HfF<sub>4</sub>(100) surface, reaction Hf* + 4 F* + 3 Ga(NMe2)3(g) → Hf vacancy + HfF(NMe2)3(g) + 3 GaF(NMe2)2(g) at a top Hf atom (originally bonded to 6 F), surface area of 1.52 nm² per cell by r2SCAN+rVV10 (remark: this method missed its lab check on which materials etch) -> energy of the overall reaction per atom removed 4.89 eV